DFT results

| Crystal | Symmetry | System | Theory | Remark | Computed band gap [eV] |
|---|---|---|---|---|---|
| VTi₂HfN₄ | P2/m | - | DFT (PBE) | - | 0.00 |
| InGaPAs | Pmm2 | - | DFT (PBE) | doubtful: the gap is so narrow that the bands may be crossed or inverted | 0.08 |
| AlGaInN₃ | Cmc2₁ | - | PW91 | - | 1.47 |
| AlZnMn₂ | P4/mmm | +1.5% shear strain between [110] and [001] | DFT (PBE) | - | 0.00 |